First-principles data

gaseous IrO2Br2⁻, singlet, anion of: dibromodioxoiridium / ωB97X-D3(BJ) / Hirshfeld charge on Ir: 0.33 e / Hirshfeld charge on each O atom: -0.29 e / Hirshfeld charge on each Br atom: -0.38 e
gaseous IrBr3⁻, doublet, anion of: iridium tribromide / ωB97X-D3(BJ) (remark: a ground state's spin is unsure) / Hirshfeld charge on Ir: -0.03 e / lowest Br Hirshfeld atomic charge: -0.34 e / most positive Hirshfeld charge on a single Br atom: -0.29 e / Hirshfeld Nα − Nβ for the Ir atom: 0.85 / lowest integrated spin density on a single Br atom (Hirshfeld partitioning): -0.02 / maximum Hirshfeld spin population ρs(Br): 0.08
gaseous IrO2I⁻, doublet, anion of: iododioxoiridium / ωB97X-D3(BJ) / Hirshfeld charge on Ir: 0.14 e / Hirshfeld charge on each O atom: -0.42 e / Hirshfeld charge on I: -0.31 e / Hirshfeld Nα − Nβ for the Ir atom: 0.56 / Hirshfeld spin on each O: 0.23 / Hirshfeld Nα − Nβ for the I atom: -0.01
gaseous Ir(OMe)3⁺, doublet, cation of: trimethoxoiridium / ωB97X-D3(BJ) / Hirshfeld charge on Ir: 0.69 e / lowest net charge (Hirshfeld) on an individual methoxido ligand: 0.09 e / highest Hirshfeld charge on a methoxy ligand: 0.12 e / Hirshfeld Nα − Nβ for the Ir atom: 0.78 / minimum Hirshfeld α − β electron population of a single OMe ligand: 0.04 / max Hirshfeld ρ_spin(OMe) over individual ligands: 0.13
gaseous IrMe3⁺, doublet, cation of: trimethyliridium / ωB97X-D3(BJ) / Hirshfeld charge on Ir: 0.60 e / Hirshfeld group charge of each methyl ligand: 0.13 e / Hirshfeld Nα − Nβ for the Ir atom: 0.96 / spin population (Hirshfeld) of each Me ligand: 0.01
gaseous IrCp(CO)2, name: dicarbonyl(cyclopentadienyl)iridium / ωB97X-D3(BJ) / Hirshfeld charge on Ir: 0.04 e / total Hirshfeld charge of the cyclopentadienyl group: 0.05 e / q_Hirshfeld per CO ligand: -0.05 e
gaseous IrH(CO)2⁻, doublet, anion of: dicarbonylhydridoiridium / ωB97X-D3(BJ) / Hirshfeld charge on Ir: -0.31 e / Hirshfeld charge on H: -0.19 e / least positive Hirshfeld partial charge among the CO ligands: -0.27 e / most positive Hirshfeld charge on a single CO ligand: -0.23 e / Hirshfeld Nα − Nβ for the Ir atom: 0.66 / Hirshfeld Nα − Nβ for the H atom: 0.04
gaseous IrCl(PF3)2⁺, doublet, cation of: chlorobis(trifluorophosphine)iridium / ωB97X-D3(BJ) / Hirshfeld charge on Ir: 0.26 e / Hirshfeld charge on Cl: -0.03 e / least positive Hirshfeld charge on one trifluorophosphine ligand: 0.36 e / most positive Hirshfeld charge on one trifluorophosphine ligand: 0.42 e / Hirshfeld Nα − Nβ for the Ir atom: 0.78 / Hirshfeld Nα − Nβ for the Cl atom: 0.17
gaseous Ir(C5Me5)(C2H4)2⁻, doublet, anion of: bis(ethylene)(pentamethylcyclopentadienyl)iridium / ωB97X-D3(BJ) (remark: more diffuse functions might bind the anion more; the ion is at best metastable) / Hirshfeld charge on Ir: 0.20 e / Hirshfeld charge on the pentamethylcyclopentadienyl ligand: -0.53 e / least positive Hirshfeld charge on one ethylene ligand: -0.34 e / most positive Hirshfeld charge on one ethylene ligand: -0.33 e / Hirshfeld Nα − Nβ for the Ir atom: 0.31 / Hirshfeld spin population on the pentamethylcyclopentadienyl ligand: 0.53
gaseous IrF2⁻, triplet, anion of: iridium difluoride / ωB97X-D3(BJ) / Hirshfeld charge on Ir: -0.32 e / Hirshfeld charge on each F atom: -0.34 e / Hirshfeld Nα − Nβ for the Ir atom: 1.72 / Hirshfeld spin on each F: 0.14
gaseous IrCl3Br⁺, singlet, cation of: bromotrichloroiridium / ωB97X-D3(BJ) / Hirshfeld charge on Ir: 0.48 e / Hirshfeld charge on each Cl atom: 0.11 e / Hirshfeld charge on Br: 0.18 e
gaseous Ir(NMe2)2⁻, singlet, anion of: bis(dimethylamido)iridium / ωB97X-D3(BJ) / Hirshfeld charge on Ir: -0.31 e / net Hirshfeld charge of each dimethylamido group: -0.35 e
gaseous IrI(CO)⁺, doublet, cation of: carbonyliodoiridium / ωB97X-D3(BJ) / Hirshfeld charge on Ir: 0.48 e / Hirshfeld charge on I: 0.33 e / Hirshfeld charge of the carbonyl ligand: 0.20 e / Hirshfeld Nα − Nβ for the Ir atom: 0.70 / Hirshfeld Nα − Nβ for the I atom: 0.32 / integrated spin density on the CO ligand (Hirshfeld partitioning): -0.01
gaseous Ir(EtCp)(CO)⁺, doublet, cation of: carbonyl(ethylcyclopentadienyl)iridium / ωB97X-D3(BJ) / Hirshfeld charge on Ir: 0.33 e / total Hirshfeld charge of the C2H5C5H4 fragment: 0.54 e / Hirshfeld charge of the carbonyl ligand: 0.13 e / Hirshfeld Nα − Nβ for the Ir atom: 0.61 / Hirshfeld spin population on the ethylcyclopentadienyl ligand: 0.28 / integrated spin density on the CO ligand (Hirshfeld partitioning): 0.12
gaseous IrO(OH)⁻, doublet, anion of: hydroxooxoiridium / ωB97X-D3(BJ) / Hirshfeld charge on Ir: -0.28 e / q_Hirshfeld(terminal O on central Ir): -0.42 e / Hirshfeld (stockholder) charge of coordinated OH: -0.30 e / Hirshfeld Nα − Nβ for the Ir atom: 0.68 / Hirshfeld spin population on the terminal O atom bonded to the central Ir: 0.27 / spin population (Hirshfeld) of the hydroxido ligand: 0.05
gaseous Ir(acac)2⁺, triplet, cation of: bis(acetylacetonato)iridium / ωB97X-D3(BJ) / Hirshfeld charge on Ir: 0.52 e / Hirshfeld charge on each acetylacetonato ligand: 0.25 e / Hirshfeld Nα − Nβ for the Ir atom: 1.54 / Hirshfeld spin population on each acetylacetonato ligand: 0.23
gaseous Ir(CO)2(NO)⁺, doublet, cation of: dicarbonyl(nitrosyl)iridium / ωB97X-D3(BJ) / Hirshfeld charge on Ir: 0.31 e / least positive Hirshfeld partial charge among the CO ligands: 0.19 e / most positive Hirshfeld charge on a single CO ligand: 0.24 e / Hirshfeld charge on the nitrosyl ligand: 0.26 e / Hirshfeld Nα − Nβ for the Ir atom: 0.16 / minimum Hirshfeld spin population of an individual coordinated CO: 0.01
gaseous IrF3⁻, quartet, anion of: iridium trifluoride / ωB97X-D3(BJ) (remark: a ground state's spin is unsure) / Hirshfeld charge on Ir: 0.08 e / lowest F Hirshfeld atomic charge: -0.44 e / most positive Hirshfeld charge on a single F atom: -0.32 e / Hirshfeld Nα − Nβ for the Ir atom: 2.45 / lowest integrated spin density on a single F atom (Hirshfeld partitioning): 0.17 / maximum Hirshfeld spin population ρs(F): 0.21
gaseous IrMeF2⁻, doublet, anion of: difluoro(methyl)iridium / ωB97X-D3(BJ) / Hirshfeld charge on Ir: -0.03 e / Hirshfeld partial charge on the methyl (Me) ligand: -0.22 e / Hirshfeld charge on each F atom: -0.38 e / Hirshfeld Nα − Nβ for the Ir atom: 0.88 / Hirshfeld spin population of the methyl group: -0.01 / Hirshfeld spin on each F: 0.06
gaseous Ir(CO)(NH3), name: ammine(carbonyl)iridium / ωB97X-D3(BJ) / Hirshfeld charge on Ir: -0.16 e / Hirshfeld charge of the carbonyl ligand: -0.13 e / sum of Hirshfeld atomic charges over the NH3 ligand: 0.29 e / Hirshfeld Nα − Nβ for the Ir atom: 1.03 / integrated spin density on the CO ligand (Hirshfeld partitioning): -0.04 / Hirshfeld spin population on the NH3 ligand: 0.00
gaseous IrOI2⁻, triplet, anion of: diiodooxoiridium / ωB97X-D3(BJ) / Hirshfeld charge on Ir: 0.04 e / Hirshfeld charge on O: -0.30 e / Hirshfeld charge on each I atom: -0.37 e / Hirshfeld Nα − Nβ for the Ir atom: 1.15 / Hirshfeld Nα − Nβ for the O atom: 0.70 / Hirshfeld spin on each I: 0.08
gaseous Ir(Me-amd)⁺, doublet, cation of: (N,N'-dimethylacetamidinato)iridium / ωB97X-D3(BJ) / Hirshfeld charge on Ir: 0.45 e / Hirshfeld charge on the N,N'-dimethylacetamidinato ligand: 0.55 e / Hirshfeld Nα − Nβ for the Ir atom: 0.74 / Hirshfeld spin population on the N,N'-dimethylacetamidinato ligand: 0.26
gaseous IrFCl2⁺, doublet, cation of: dichlorofluoroiridium / ωB97X-D3(BJ) (remark: a ground state's spin is unsure) / Hirshfeld charge on Ir: 0.62 e / Hirshfeld charge on F: -0.03 e / lowest Cl Hirshfeld atomic charge: 0.18 e / most positive Hirshfeld charge on a single Cl atom: 0.23 e / Hirshfeld Nα − Nβ for the Ir atom: 0.74 / Hirshfeld Nα − Nβ for the F atom: 0.11
gaseous Ir(iPr-amd)(CO)2⁻, doublet, anion of: dicarbonyl(N,N'-diisopropylacetamidinato)iridium / ωB97X-D3(BJ) / Hirshfeld charge on Ir: -0.03 e / Hirshfeld charge on the N,N'-diisopropylacetamidinato ligand: -0.41 e / q_Hirshfeld per CO ligand: -0.28 e / Hirshfeld Nα − Nβ for the Ir atom: 0.32 / Hirshfeld spin population on the N,N'-diisopropylacetamidinato ligand: 0.17 / Hirshfeld spin density on each carbonyl ligand: 0.26